{"formula": "Ag1 Cu1 In2 Te4", "sg": "No. 121", "case": "-1% equibiaxial strain in (001)", "xc": "PBEsol", "E_strain [meV atom⁻¹]": 0.987, "mean in-plane stress σ∥ (positive = tensile) [GPa]": -0.511}
{"formula": "FeB-type hafnium monosilicide", "sg": "No. 62", "case": "+1.5% equibiaxial strain in (100)", "xc": "MACE-MPA-0 (machine-learned potential)", "lowest zone-center optical phonon frequency (negative if imaginary) [cm^-1]": 83.52}
{"formula": "In1 Ni2 Sn1", "sg": "No. 194", "xc": "r2SCAN", "a-axis length [Å]": 4.255, "cell length c [Å]": 8.135, "calculated density [g/cc]": 9.139, "average nearest-neighbour interatomic distance [Å]": 2.603}
{"formula": "Ga1 Sc1 Se3 Te1 Zn1", "sg": "No. 1", "xc": "r2SCAN", "cell volume per atom [Å³/atom]": 28.2}